DFT results

β-Si3N4(0001) with 6.0 NH2 and 6.0 NH per nm², N atom (in C2H7AlN; bonded to 2 H and Al; accepting 3 H bonds from N) of the adsorbed product of the step N-AlEt2* + NH3 → N-AlEt(NH2)* + C2H6 (earlier: AlEt3 monomer binds at N-H and loses Et as C2H6), coverage 0.67 per nm² by PBEsol ΔSCF on r²SCAN+rVV10 geometries (remark: not checked against measurements; the product may have lower forms) -> core-level N 1s binding-energy shift (relative to N bonded to 3 H in gaseous NH3) -3.72 eV
reaction Cu(P(CH3)3)Cp(g) + 9/2 [AlH(CH3)2]2(g) → CuAl2(s) + AlCp(g) + 6 Al(CH3)3(g) + P(CH3)3(g) + 9/2 H2(g) by rev-vdW-DF2 (remark: this method missed its lab check, putting depositions too far uphill) -> electronic reaction energy 2.77 eV, reaction free energy with each gas at 1 bar (200 °C) -2.29 eV, reaction free energy with each gas at 1 bar (300 °C) -3.25 eV, reaction free energy with each gas at 1 bar (400 °C) -4.21 eV
zinc blende Ge₀.₅Si₀.₅ (space group F-43m), site disorder neglected, 300 K, relaxation-time approx. by PBEsol (partly with r²SCAN force constants) + Boltzmann transport (3- and 4-phonon and isotope scattering) (remark: the real, disordered material conducts heat much less well) -> phonon frequency (below which 10% of the heat is carried) 0.68 THz, phonon frequency (below which 50% of the heat is carried) 1.9 THz, phonon frequency (below which 90% of the heat is carried) 3.7 THz
SiHMe(OEt)2 adsorbed on bare Cu(111), intact molecule, surface coverage 0.67 nm^-2 by vdW-DF2 (remark: the same calculation in r2SCAN+rVV10 missed its lab check) -> adsorption energy (negative if bound) -0.63 eV
tetragonal zirconium trialuminide (Al₃Zr) (space group I4/mmm), Zr–vacancy pair on the Al sublattice, D0₂₃ structure by DFT-PBEsol (remark: the same calculation in r2SCAN missed its lab check on diffusion in compounds) -> migration barrier (in the basal plane) 1.20 eV, activation energy of diffusion, formation plus migration (in the basal plane, stoichiometric crystal at 300 °C) 4.29 eV, migration barrier counted from the lowest metastable state on its path (in the basal plane) 1.13 eV
a-InGaZnO₄ cooled at a rate of 3 × 10¹² K/s, O atom (bonded to 2 In, 1 Ga and 1 Zn; 3.96 Å from the defect) at interstitial H (charge +1; as a hydroxyl; nearest metals Zn at 2.3 Å, Ga at 2.4 Å, Zn at 2.4 Å, In at 2.6 Å and Zn at 2.7 Å) by DFT-r2SCAN (remark: not checked against measurements; a learned potential made the glass; without the cell's charged background, about 0.2 eV higher per unit of positive charge; with the core hole its sign may differ) -> initial-state O 1s binding-energy shift (relative to its element's mean in the defect-free film) 0.04 eV, initial-state O 1s binding-energy shift (relative to the same atom without the defect) 0.08 eV
amorphous Ga-Zn-O with Ga:Zn = 5:1, O atom (bonded to 3 Ga; 3.00 Å from the defect) at interstitial H (charge -1; as a hydroxyl; nearest metals Ga at 2.5 Å, Ga at 2.6 Å, Ga at 2.6 Å, Ga at 2.7 Å and Ga at 2.8 Å) by DFT-r2SCAN (remark: such values missed their lab check; a learned potential made the glass; metals trap two of the electrons, and in HSE06 such forms are almost never as stable as charge +1) -> quadrupole coupling C_Q of ¹⁷O 4.37 MHz, field-gradient asymmetry η 0.27
B at the Rh Σ3 (112)[1-10] symmetric tilt GB (fcc), Γ = 1/0.71 atoms/nm² by DFT-r2SCAN (remark: this method missed its lab check) -> segregation energy from an interstitial site in bulk Rh (negative if bound) (most stable site) -1.08 eV
cubic cobalt (Co) (space group Fm-3m), free-standing (111) slab, 1 nm thick,, 5 atomic layers thick, [1-21] transport direction, T = 300 K by DFT-PBEsol (remark: not checked against measurements; a lower magnetic state may have been missed) -> ballistic conductance per width 17.7 G₀/nm, ballistic conductance per cross-sectional area 1.37 ×10¹⁵ S/m², ratio to the bulk's ballistic conductance per area 0.817, ratio to the bulk's conductivity (at the same constant relaxation time) 0.795, share of the ballistic conductance in the majority spin channel 36 %
neutral complex [NbCl₅(H₂O)] in water, octahedral, spin multiplicity 1 by ωB97M-V/SMD//B3LYP-D4 with 12 explicit outer waters -> total intrinsic atomic orbital charge on the outer waters 0.33 e
P substituting for Sc at the coincidence interface of Al3Sc(111) with O-terminated α-quartz SiO2(0001), one solute atom per 0.87 nm², matched at 3:4 surface cells, rotated by 30°, SiO2 strained by 1.7% and 1.7% by DFT-r2SCAN (remark: this method missed its lab check; an idealized interface, with no sites tried inside the SiO2; the partner has distorted; a lower structure may exist; the conductor would break within itself first; the fracture surfaces are metastable; the bare oxygen-rich face may have a lower form) -> Rice-Wang change in the work of separation per solute atom (negative if embrittling) (solute on the Al3Sc fracture surface) -0.14 eV, change in the work of separation per area (solute on the Al3Sc fracture surface) -0.03 J/m²
through-layer S divacancy on neighbouring sites of the two faces of free-standing single-layer 1T-HfS₂ by rev-vdW-DF2 (remark: a shallow level, mostly set by the cell's size; depends on the cell's size; such values missed their lab check) -> transition level above valence band (+2/+1) 0.65 eV, transition level below conduction band (+2/+1) 0.57 eV, transition level relative to the vacuum level (+2/+1) -5.87 eV, transition level above valence band (+1/0) 1.00 eV, transition level below conduction band (+1/0) 0.22 eV, transition level relative to the vacuum level (+1/0) -5.51 eV
gas-phase reaction InEt3 + NH3 → InEt2(NH2) + C2H6 by transition-state theory on CCSD(T)//PBE0-D3(BJ) (remark: not checked against measurements; the barrier from the reactants' complex may be much higher) -> log10 of the rate per molecule in s⁻¹ under 100 Pa of the co-reactant (200 °C) -5.2, log10 of the rate per molecule in s⁻¹ under 100 Pa of the co-reactant (300 °C) -3.8, log10 of the rate per molecule in s⁻¹ under 100 Pa of the co-reactant (400 °C) -2.9
single interstitial Si atom in a-Ti₃₈B₂₅N₃₇, relaxed from the largest voids, site-averaged by PBEsol on r²SCAN geometries (remark: the same calculation in r2SCAN missed its lab check; a learned potential made the glass; some hops don't start from their lowest state; single hops understate the barrier to diffusion) -> barrier of the easiest single hop 1.56 eV, solution energy at the easiest hop's saddle (against bulk Si) 2.03 eV
adsorbate-free Pd(111), surface Pd atom (bonded to 9 Pd, and to N of the adsorbate; 0.1 Å above the adsorbate-free surface's top heavy atom; one of 2 alike) beside the adsorbed product of the step SiMe3(NMe2) → SiMe3* + NMe2*, coverage = 0.95/nm2 by PBEsol ΔSCF on r²SCAN+rVV10 geometries (remark: its lab check passed, but had no case like this; the product may have lower forms) -> core-level Pd 3d5/2 binding energy (from the Fermi level, calibrated to one measured line) 335.46 eV, core-level Pd 3d5/2 binding-energy shift (relative to the substrate's own line) 0.38 eV
2H-aluminum nitride, (O_N + C_N) complex, global-minimum configuration found for each charge state by DD-r²SCAN (remark: not checked against measurements) -> lowest principal value of the elastic dipole (positive if it expands the crystal) (charge +1, Fermi level at the valence band top) 1.3 eV, middle principal value of the elastic dipole (positive if it expands the crystal) (charge +1, Fermi level at the valence band top) 3.1 eV, highest principal value of the elastic dipole (positive if it expands the crystal) (charge +1, Fermi level at the valence band top) 7.1 eV